Calculated properties

Formula & Method & Remark & Energy change on replacing one molybdenum atom with indium drawn from gaseous InH$_3$ less 3/2 H$_2$, the removed atom going to solid molybdenum [eV] & Segregation energy E$_{seg}$ with respect to the same type of site at a depth of 4.6 Å (negative if this site is favoured) [eV] \\
\hline
single In-for-Mo substitution 2.3 Å deep in the Mo/Si-terminated (110) slab of tetragonal MoSi$_2$ & rev-vdW-DF2 & this method missed its lab check on pure metals & 2.12 & -0.72 \\